Calculated properties

HSE run on Sc2GeO5 in C2/c, #15 finished: formation energy = -2.97 eV/atom
r²SCAN run on PaInO4 in I41/amd, #141 finished: formation energy = -2.96 eV/atom
r²SCAN run on UCo in I213, no spin finished: formation energy = -0.13 eV/atom
GGA-PBEsol run on Ho4GaS3 in Pm-3m finished: formation energy = -1.76 eV/atom
r²SCAN run on CdHo4S7 in Cm, #8 finished: formation energy = -2.10 eV/atom
GGA-PBEsol run on InCa2N in Cmcm, #63 finished: formation energy = -0.76 eV/atom
vdW-DF3-opt2 run on Sn3Te4 in R-3m, #166 finished: formation energy = -0.23 eV/atom
r²SCAN run on TmCo2Ga3 in Cmcm finished: formation energy = -0.39 eV/atom
HSE06+D3 run on Sb3AsS6 in Pmc21 finished: formation energy = -0.25 eV/atom
r2SCAN+rVV10 run on Sc2Mg3 in I4/mmm finished: formation energy = -0.03 eV/atom
r2SCAN0 run on Ba2O5S in C2/m, #12 finished: formation energy = -2.54 eV/atom
r²SCAN run on Gd2Ge2O7 in P1, #1 finished: formation energy = -2.77 eV/atom